1. 4H-SiC (P63mc), interstitial W, 4H polytype, charge +2: DFT-r2SCAN (remark: such values missed their lab check) C 1s XPS binding energy shift from the pristine host (initial-state approximation, one atom 2.1 Å away from the defect center) 1.59 eV, carbon 1s initial-state core-level shift (CLS) in binding energy with respect to the pristine crystal, for the one atom with the lower value among 2 inequivalent types 2.2 Å from the center of the defect 1.55 eV, initial-state ΔE_B(C 1s) w.r.t. perfect crystal (one atom at r = 2.2 Å from defect center, higher-valued of 2 site types at this r) 1.61 eV, initial-state C 1s BE shift vs. the perfect crystal (avg. of 2 atoms, 2.3 Å from defect center) 1.67 eV, C 1s XPS binding energy shift from the pristine host (initial-state approximation, one atom 2.4 Å away from the defect center) 1.61 eV, C 1s XPS binding energy shift from the pristine host (initial-state approximation, one atom 3.6 Å away from the defect center) 0.76 eV